Simulation summary

Within PBE0-D3(BJ)//ωB97X-D3(BJ), gaseous MnCp(CO)(PF3) (name: carbonyl(cyclopentadienyl)(trifluorophosphine)manganese) (remark: not checked against measurements; a ground state's spin is unsure) is found to have a vertical ionization energy of 7.04 eV, an adiabatic ionization energy of 6.67 eV, a vertical electron affinity of 1.06 eV and an adiabatic electron affinity of 1.53 eV.
tantalum at the coincidence-lattice interface of rhodium (111) with the oxygen-terminated (0001) face of α-quartz SiO2 (substituting for Rh 1.4 Å from the interface plane, towards the SiO2, one solute atom per 0.81 nm², matched at 13:4 surface cells, rotated by 13.9°, SiO2 strained by -1.5% and -1.5%) was studied in r2SCAN (remark: not checked against measurements; an idealized interface, with no sites tried inside the SiO2; may depend strongly on the coverage), where its segregation energy from a substitutional site in bulk Rh (negative if bound) equals -2.38 eV.
Within r2SCAN on HSE06 geometries, an As substitutional on N neighboring a Zn substitutional on Ga (As_N–Zn_Ga) in GaN (charge 0, spin 1/2, about Cs symmetry, nucleus: Ga with 4 N at 1.93 to 1.95 Å, 5.0 Å from the atom with the most spin, mean of 2 alike) is found to have a quadrupole coupling eQVzz/h of ⁶⁹Ga of -5.14 MHz and a net spin on the atom (in its Voronoi cell) of 0.004 electrons.
Within HSE06, a Ga vacancy near the Al2O3/As-terminated In0.5Ga0.5As(001) interface (depth 5.4 Å in In0.5Ga0.5As from interface 2, the lower (001) In0.5Ga0.5As face, As-terminated, in contact with Al2O3, bonded to 4 As) (remark: one site in one model; the defect moves or rebonds away from this site; includes a wider rearrangement of the stack; this method missed its lab check) is found to have an effective correlation energy U (charge -1) of 0.63 eV and an effective correlation energy U (charge -2) of -0.26 eV.
Within rev-vdW-DF2, *Rh(CH2CHCH2)3 → *Rh(CH2CHCH2)2(CH2CHCH) + *H over Rh(100) (remark: this method missed its lab check; a bond is so stretched that an adsorbate may be little more than its pieces; it probably has a faster way to split) is found to have an activation barrier from the adsorbed reactant of 0.24 eV.
The reaction Si-O + CH3OH → Si-OCH3 + H-O of one molecule with one Si-O bond in amorphous SiO2 with one OH group to six Si (modelled as Si36O75H6) (at one 1.63 Å bond picked for a low transition state, with the attacked Si bonded to 4 O, and the leaving O to 2 Si at an angle of 136° to the bond) was studied in r2SCAN+rVV10 (remark: the glass is a bond-switching model), where its calculated gap of the cell at Γ (before the molecule comes) equals 6.21 eV, its calculated gap of the cell at Γ (with the molecule beside it, before it reacts) equals 5.84 eV, its calculated gap of the cell at Γ (at the transition state) equals 6.02 eV and its calculated gap of the cell at Γ (in the product) equals 5.33 eV.
Within rev-vdW-DF2//r2SCAN+rVV10, the etch step F(g) → F (on the site's own Si), with none of the surface's bonds parted (the first reaction of F• near the Si-Si back bond of (*Si)3SiCl) on Si(111) with one Cl on each top Si atom (1.15 nm² supercell) (remark: r2SCAN+rVV10 missed its lab check on barriers; another bond may react more easily; its electronic state is in doubt; semilocal DFT tends to lower or remove radicals' barriers; the etchant has already bound at the start; the saddle covers only part of the step; the saddle may be that of another motion) is found to have a reverse barrier of 0.31 eV.
the reaction Cu(P(CH3)3)Cp(g) + 15/2 N2O(g) → Cu(s) + P(CH3)3(g) + 5 CO(g) + 15/2 N2(g) + 5/2 H2O(g) was studied in optB88-vdW//rev-vdW-DF2 (remark: this method missed its lab check, putting depositions too far uphill), where its electronic reaction energy equals -13.80 eV, its reaction free energy with each gas at 1 bar (200 °C) equals -20.03 eV, its reaction free energy with each gas at 1 bar (300 °C) equals -21.19 eV and its reaction free energy with each gas at 1 bar (400 °C) equals -22.35 eV.
A Cl atom (bonded to Al of the surface; accepting an H bond from O) of reacted HCl (split into Cl (on Al) and H (on O)) on pristine α-Al2O3(1-102) (adsorbate coverage of 0.82 per nm²) was studied in r2SCAN ΔSCF on r2SCAN+rVV10 geometries (remark: its lab check passed, but had no case like this; other products may be lower), where its core-level Cl 2p3/2 binding energy (from the vacuum level of the adsorbate-free surface, calibrated to one measured line) equals 203.61 eV.
A gain peak (mostly the symmetric C-H stretch of CH3 bonded to In; the lower in wavenumber of 2 such) in the infrared difference spectrum (after less before, reacting groups only, field normal to the surface, 20 cm-1 line width) of the step O-H* + InMe3 → O-InMe2* + CH4 on hydroxylated monoclinic HfO2(-111) slab carrying 2.3 bridging and 2.3 terminal OH groups per square nanometer (1.3 nm² surface cell) was studied in r2SCAN+rVV10 (remark: such values missed their lab check in r2SCAN+rVV10; noisy force constants; the product may have lower forms), where its harmonic wavenumber equals 2998 cm-1.
gaseous TaO2Br (name: bromodioxotantalum) was studied in binary-encounter-Bethe (BEB) theory on G0W0 levels//ωB97X-D3(BJ) (remark: not checked against measurements), where its total electron-impact ionization cross section at 12 eV equals 0.219 Å², its total electron-impact ionization cross section at 15 eV equals 1.82 Å², its total electron-impact ionization cross section at 20 eV equals 4.58 Å², its total electron-impact ionization cross section at 30 eV equals 8.08 Å², its total electron-impact ionization cross section at 50 eV equals 11.0 Å² and its total electron-impact ionization cross section at 70 eV equals 11.7 Å².
Within r2SCAN+rVV10//rev-vdW-DF2, the reaction Ru(CH2CHCH2)2(cod)* → Ru(CH2CHCH2)(CH2CCH2)(cod)* + H* on Ru(0001) precovered with 10.1 H per nm² (1.59 nm² cell, cod: 1,5-cyclooctadiene) (remark: the same calculation in rev-vdW-DF2 missed its lab check on clean surfaces' barriers; the search may have missed a lower arrangement of the layer; any barrier to entering the layer is left out) is found to have an energy of the transition state relative to the gas-phase reactant of -0.76 eV.